DFT results

compound  case  method  remark  result
ZnTe (F-43m) with P on 6.25% of the Te sites (1.1×10²¹ cm⁻³)  periodic array of neutral dopants, at the undoped r2SCAN+rVV10 lattice, no spin-orbit coupling  LAK on r²SCAN geometries  not checked against measurements  M_rms·V_cell for dopant scattering of holes (q = 0.73 Å⁻¹, states 0.23 eV from E_v) 29 eV Å³
C-substituted GaSb (F-43m, 3.12% C occupancy on the Sb site, 5.5×10²⁰ cm⁻³)  neutral dopant repeated periodically, cell clamped at the dopant-free r2SCAN+rVV10 lattice, SO coupling ignored  LAK on r²SCAN geometries  not checked against measurements  M_rms·V_cell for dopant scattering of holes (q = 0.52 Å⁻¹, states 0.30 eV from E_v) 97 eV Å³